a learned potential, on a structure that the potential relaxed and DFT didn't predicts that NiSr2O4 (I4/mmm, #139) has an equilibrium volume V0 from ML force field relaxation only (no DFT relaxation) of 12.54 Å^3/atom, an energy of formation ΔEf from a machine-learned interatomic potential at the geometry optimized with that potential rather than DFT of -2.207 eV per atom and an energy relative to competing phases from a machine-learning potential, on a geometry optimized with the potential but not with DFT of 64 meV/atom.